Computed values

compound  space group  system  functional  remark  isotropic part of the ⁷⁵As hyperfine interaction [MHz]  axial component T of the As-75 hyperfine tensor (A∥ = a$_{iso}$ + 2T) [MHz]
zinc-blende GaAs  F-43m  interstitial C, charge 0, spin 1, about Cs symmetry, nucleus: As with 4 Ga at 2.42 to 2.46 Å, 4.91 Å from the atom with the most spin, mean of 2 alike  DD-PBE0 on HSE06 geometries  the isotropic part lacks core polarization  30.8  4.87